Computed values

lone Sc atom on a substrate-free pristine 1H-NbS2 single layer, at the transition state for passing through / rev-vdW-DF2 / sheet deformation energy 5.57 eV
reaction of HF with SiH(GeH3)(SiH3)–GeH3 (model compound for SiGe) that cleaves the Si–Ge linkage in aqueous solution, 3 further explicit waters, etchant at 1 mol/L, associative path / PBE0-D3(BJ)/SMD//B3LYP-D4 (remark: this method missed its lab check; ωB97M-V's barriers for Ge and SiGe are far above those from measured etch rates) / Gibbs free energy barrier at 25 °C (largest rise from the reactants or any preceding minimum) 113.1 kJ/mol / log10 of the reaction rate per bond in 1/s from the Eyring equation at 25 °C with 1 M etchant -7.0
indium gallium zinc oxide (space group P2/m, monoclinic), gallium monovacancy, with its cations ordered, net spin 1 μB at charge -2 and 0 μB at charge -3 / HISS (remark: one charge is never the lowest (negative U); the same atoms are lower as another defect) / mass-weighted structural difference ΔQ = (Σ mi ΔR_i²)^½ between charge states -2 and -3 3.91 amu^½ Å / largest shift in atomic position between the relaxed -2 and -3 charge states 0.20 Å
(11-20)-plane 180° domain wall of wz-GaP, the armchair inversion boundary / DFT (PBEsol) (remark: not checked against measurements) / EDW 279.1 mJ/m² / domain-wall migration barrier per unit area 283.5 mJ/m² / polarization change across the domain wall 189.0 μC/cm2
a-InGaZnO (In:Ga:Zn = 1:3:6), Zn atom (bonded to 4 O; 3.48 Å from the defect) at an O vacancy (charge +2; the missing O was bonded to 1 In, 2 Ga and 1 Zn; nearest metals Zn at 2.3 Å, In at 2.6 Å, Ga at 2.8 Å, Ga at 2.9 Å and Ga at 3.1 Å) / HSE06 on r²SCAN geometries (remark: such values missed their lab check; a learned potential made the glass) / ⁶⁷Zn quadrupole coupling constant (C_Q) 41.0 MHz
O(2×2)/Ru(0001) surface with hcp-site O at 1/4 ML coverage, F atom (bonded to Ru of the surface) of reacted NF3 (split into FN (on Ru) and 2 × F (on Ru)), coverage 0.99 per nm² / PBEsol ΔSCF on r²SCAN+rVV10 geometries (remark: its lab check passed, but had no case like this; other products may be lower) / F 1s XPS peak position on a Fermi-referenced binding-energy scale calibrated with one measured line 682.14 eV
gas-phase dissociation InHMe⁻ → InMe + H⁻ / ωB97M-V//ωB97X-D3(BJ) (remark: not checked against measurements) / dissociation energy D_0 1.91 eV
titanium monocarbide (space group Fm-3m, cubic), H randomly substituted for C, 12.0 per 100 lattice sites, or 24% of the C sites / DFT (PBEsol) / root-mean-square displacement of atoms from their ideal lattice positions 0.07 Å / largest principal strain against the perfect crystal at equal volume (in any cell, uncertain by up to 2 points) 0.3 %
elemental silicon (space group Fd-3m, cubic), struck Si lattice atom, bonded to 4 Si, 144-atom cell at 0 K, kicked about 3° off [-1-1-1], 69° from pointing at a bonded neighbour, on a line that passes 2.0 Å from the Si atom 4.0 Å ahead / r²SCAN molecular dynamics (remark: not checked against measurements; may be too low, as the damage wasn't relaxed; from the kinematics of one head-on collision with a free atom) / E_min of Xe ions to transfer Ed (any surviving defect) 17.9 eV / threshold electron energy for any lasting knock-on damage 119 keV
diffusion of the N vacancy along the Σ13 (31-40) twin boundary in WC-type TaN / DFT (PBEsol) (remark: not checked against measurements) / ΔE_seg (reference: same defect in bulk TaN, negative = segregation favored) -2.50 eV
single gas-phase pair of neutral B and Lu atoms, lowest electronic state found, classical scattering by the repulsive part of the potential, by centre-of-mass energy / scalar-relativistic ωB97M-V (remark: not checked against measurements) / σMT(E = 100 eV) 2.47 Å² / σMT(E = 300 eV) 1.44 Å² / σMT(E = 1000 eV) 0.691 Å² / σMT(E = 3000 eV) 0.315 Å²
(110)-oriented germanium with hydrogen surface termination outside the reaction site, band of the S-H stretch of SH bonded to Ge (one mode per cell) at the reacting site after the step H2S(g) → SH* + H* (at two bonded surface atoms (bare Ge and bare Ge)), 1.4 nm² cell / DFT (PBEsol) (remark: the product may have lower forms) / average interatomic distance in the bonds that stretch 1.364 Å
atomic Cl adsorbed on bare Si0.5Ge0.5(100), with buckled dimers (p(2×2)), coverage 0.82 per nm² / r²SCAN+rVV10 (remark: one random arrangement of the alloy) / distortion energy of the surface on adsorption 0.61 eV / interaction term of the adsorption energy, with adsorbate and surface in their deformed geometries -4.50 eV / dispersion component of the adsorption energy from the nonlocal correlation functional -0.10 eV / ZPE change on adsorption 0.03 eV / harmonic wavenumber of the highest-frequency adsorbate mode 514 1/cm
amorphous HfO2 with 6.7 OH per nm², reaction C4H7O2* + H* → C3H8 + CO2* at a full inhibitor layer of butanoic acid (bound by nPrCOOH + OH* → C4H7O2* + H2O; 5.0 per nm²), 1.19 nm² cell / rev-vdW-DF2//r²SCAN+rVV10 (remark: r2SCAN+rVV10 missed its lab check on layers' densities and losses; one patch of a glass that a learned potential made) / activation barrier 2.91 eV
Mg in place of one Co atom in the top plane of the ferromagnetic Co(0001) surface, Mg relaxes off the site / BEEF-vdW on rescaled rev-vdW-DF2 geometries (remark: the same calculation in rev-vdW-DF2 missed its lab check on pure metals) / ΔE for host + Mg(s) → host with Mg replacing one Co + Co(s, ferromagnetic) -0.38 eV / segregation energy relative to the equivalent site 4.0 Å below the surface (negative if this site is favored) -1.11 eV
gas-phase reaction CH3CH2NHCH3 → CH3NHCH2 + CH3 / a collision-limit estimate on ωB97M-V//PBE0-D3(BJ) with Lindemann falloff (remark: not checked against measurements) / common logarithm of an upper bound to k in s⁻¹ at 300 °C, N2 bath gas at 100 Pa -12.0
second intermediate in the aqueous cleavage of the In-O bond of In(OH)2(H2O)-OZn(OH)(H2O)2 (a cluster model of an oxide of In, Ga, Zn or Sn, such as IGZO or ITO) by HF2⁻, 3 further explicit waters, etchant at 1 mol/L, a path on which the metal first binds the new group; at this point: with the bond whole and a new group other than water on the metal / B3LYP-D4/C-PCM / In–O distance to the leaving group 2.187 Å
the gas-phase reaction Mo((CH3)3CN)2(N(CH3)2)2 → Mo((CH3)3CN)(N(CH3)2)2 + (CH3)3CN / r²SCAN-D4//PBE0-D3(BJ) (remark: not checked against measurements; a ground state's spin is unsure; a species has a lower, rearranged form) / ΔH_rxn at 298 K 481.1 kJ/mol
Si(OEt)4 adsorbed on bare α-quartz SiO2(0001), closed by siloxane bridges, coverage 0.70 per nm², intact / ωB97M-V//r²SCAN+rVV10 (remark: not checked against measurements) / E_slab+ads − E_slab − E_ads,free -0.85 eV
HF-adsorbed hydroxylated β-Ga2O3(010) (4.4 HF/nm² on a surface with 5.8 terminal and 5.8 bridging OH/nm²), 1.37 nm² cell / rev-vdW-DF2//r²SCAN+rVV10 / change in the vacuum level from the unmodified surface, with potentials aligned deep in the slab 0.11 eV
vanadium disilicide (space group P6222, hexagonal), freestanding 0.84-nm-thick (0001)-oriented thin film, 4 atomic layers / PBEsol on rescaled r²SCAN geometries / g(EF), electronic density of states per atom at the Fermi level 0.679 states/(eV atom)
the aqueous oxidation of the Si-Si bond of SiF-Si at a corner of a ten-atom cage cut from silicon and capped with H, as on a (111) face (a cluster model of silicon) by HO2⁻, 3 further explicit waters, etchant at 1 mol/L, multistep oxidation / PBE0-D3(BJ)/SMD//B3LYP-D4 (remark: this method missed its lab check; no saddle was found, so a constrained structure stands in for it) / G_rel of the second TS (Si–Si bond rupture, 25 °C, zero at the isolated reactants) 22.7 kJ/mol
electron-impact cracking of GeH3I gas to GeH3⁺ + I + 2e⁻ / CCSD(T)//ωB97X-D3(BJ) (remark: not checked against measurements) / thermochemical onset at 0 K 10.76 eV
gas-phase ion-pair formation e⁻ + IrCp(CO)(PH3) → IrCp(PH3)⁻ + CO⁺ + e⁻ / ωB97M-V//ωB97X-D3(BJ) (remark: not checked against measurements) / thermochemical onset at 0 K 16.23 eV
substrate-free film of 10 cation layers cut parallel to (11-20) from a wurtzite-type GaN crystal (P63mc), bare / r²SCAN+rVV10 (remark: not checked against measurements) / average bond distance in metal layer 1 counting inward from the surface (mean of top and bottom) 1.869 Å / average bond distance in metal layer 2 counting inward from the surface (mean of top and bottom) 1.945 Å / average bond distance in metal layer 3 counting inward from the surface (mean of top and bottom) 1.954 Å / average bond distance in metal layer 4 counting inward from the surface (mean of top and bottom) 1.947 Å / average bond distance in metal layer 5 counting inward from the surface (mean of top and bottom) 1.948 Å
bare W(110), O atom (bonded to H and C, and to W of the surface) of intact adsorbed EtOH, coverage 0.88 per nm² / r²SCAN+rVV10 / oxygen–hydrogen bond length 0.97 Å / oxygen–carbon bond length 1.46 Å / oxygen–tungsten bond distance to the surface 2.20 Å / perpendicular height above the outermost heavy atom of the adsorbate-free substrate 2.3 Å
AlEt3 adsorbed on β-Si3N4(0001) with 6.0 NH2 and 6.0 NH per nm², coverage 0.67 per nm², intact / ωB97M-V//r²SCAN+rVV10 (remark: not checked against measurements; counts from the monomer, though the vapour can be largely dimers) / E_slab+ads − E_slab − E_ads,free -1.63 eV
amorphous sp²-bonded BN, one Ne atom / r²SCAN+rVV10 (remark: not checked against measurements; the glass is a bond-switching model; in some cells counted from a lower form of the glass) / 5-cell median of the bottleneck energy on the easiest diffusion path through the glass, relative to the most stable site 1.75 eV / zero-point-corrected migration barrier (maximum along the most favorable pathway through the glass, referenced to the deepest site, median of 5 simulation cells) 1.77 eV
CH3NH2 adsorbed on Si-terminated ZrSi2(021) (axes c < a < b) / detailed balance with unit sticking on rev-vdW-DF2 (remark: this method missed its lab check on binding energies) / log10 of the desorption rate constant in s⁻¹ at 200 °C 6.3 / log10 of the desorption rate constant in s⁻¹ at 300 °C 8.0 / log10 of the desorption rate constant in s⁻¹ at 400 °C 9.3
clean (110) surface of molybdenum, surface Mo atom (bonded to 10 Mo, and to Cl of the adsorbate; level with the adsorbate-free surface's top heavy atom; one of 3 alike) beside the adsorbed product of the step SiH2Cl2 → SiH2Cl* + Cl*, coverage 0.89 per nm² / RPBE ΔSCF on r²SCAN+rVV10 geometries (remark: its lab check passed, but had no case like this; the product may have lower forms) / Mo 3d5/2 XPS peak position on a Fermi-referenced binding-energy scale calibrated with one measured line 227.74 eV / Mo 3d5/2 relative binding energy (substrate line set to zero) -0.16 eV
CoAl (space group Pm-3m), free-standing 2.96 nm thick (100) film, 21 atomic layers, both faces Al-terminated, 300 K, current along [011] / DFT (PBEsol) (remark: not checked against measurements) / Sharvin conductance per unit width 18.4 G₀/nm / ballistic Landauer conductance per cross-sectional area G/A 0.481 ×10¹⁵ S/m² / conductance per unit cross section relative to bulk in the ballistic limit 1.10 / conductivity normalised by its bulk value at the same constant τ 1.03 / majority-spin ballistic conductance fraction G_maj/(G_maj + G_min) 61 %
nickel monosilicide (space group Pnma, orthorhombic), zinc replacing nickel / optB86b-vdW on r²SCAN geometries (remark: not checked against measurements) / solution energy of Zn relative to bulk Zn and bulk Ni 2.22 eV